RPBE//r2SCAN+rVV10 predicts that the reaction AlMe3 → AlMe2* + Me* (AlMe3 = trimethylaluminium) on clean Co(0001) surface (in-plane cell area 0.84 nm²) (remark: not checked against measurements) has a ΔE, separated reactants → adsorbed products of -0.38 eV.
optB88-vdW//rev-vdW-DF2 predicts that the loss of one H atom from adsorbed CH₃C(O)₂CHC(CH₂)O to the Rh(211) surface, leaving CH₃C(O)₂CC(CH₂)O* and H* (remark: not checked against measurements) has a surface reaction energy ΔE, each adsorbate in its own cell of 0.06 eV.
r2SCAN+rVV10//rev-vdW-DF2 predicts that the reaction SiClF* → SiF* + Cl* on Ni-terminated δ-Ni2Si(100) (axes b < a < c) (remark: not checked against measurements) has a surface reaction energy ΔE, each adsorbate in its own cell of 0.11 eV.
HSE06-D3(BJ)//r2SCAN+rVV10 gives the reaction O-Si(OEt)3* + H → O-Si(OEt)2(OCHMe)* + H2 (hydrogen abstraction by a radical; following O-H* + Si(OEt)4 → O-Si(OEt)3* + EtOH; the grafted Si is bonded to one O of the surface) on (101)-oriented alpha-cristobalite SiO₂ with a silanol number of 4.9 OH/nm2 (all single silanols) (A_cell = 1.63 nm²) (remark: not checked against measurements) a reaction energy after byproduct desorption, relative to the separated reactants of -0.19 eV, an energy of reaction with all products still adsorbed, relative to the isolated reactants of -0.24 eV and an energy required to desorb the gaseous product of 0.05 eV.